amorphous Ga2O3 (a-Ga2O3), Ga atom (with a share of the trapped electrons; neighbours O at 1.81, 1.85 and 2.02 Å; nearest metal Ga at 2.40 Å; 1.7 Å from the defect) at an O vacancy with one H 2.3 Å away (charge -1; as H on metal; the missing O was bonded to 3 Ga; the metals nearest to the vacant site are Ga at 1.0 Å, Ga at 1.7 Å, Ga at 3.0 Å, Ga at 3.5 Å and Ga at 3.6 Å) by LAK ΔSCF on r²SCAN geometries (remark: not checked against measurements; a learned potential made the glass; metals trap two of the electrons; includes a lasting rearrangement of the glass; without the cell's charged background, about 0.2 eV higher per unit of positive charge) -> EB(Ga 2p) − ⟨EB(Ga 2p, defect-free film)⟩ -0.70 eV